Computed values

We ran r2SCAN on the recoil ejection of AlF from the surface of fluorinated α-Al2O3(0001), with 15.3 bridging F per nm², then modified (O replaced by 2 F: 0.7 per nm²) (AlF with its bridging ligands kicked collectively along the outward normal, 2 Al–O + 3 Al–F + 1 F–Al bonds to the surface, Al depth 3.50 Å below the top atom, cell area 1.37 nm², 0 K) and found that its mean length of its Al-O bonds to the surface (before the kick) is 1.86 Å, its mean length of its Al-F bonds to the surface (before the kick) is 1.86 Å, its length of its F-Al bond to the surface (before the kick) is 1.77 Å, its Al-F bond length within the group (before the kick) is 1.81 Å, its total Bader charge of the group (before the kick) is 1.68 e and its Bader charge of the kicked Al (before the kick) is 2.54 e.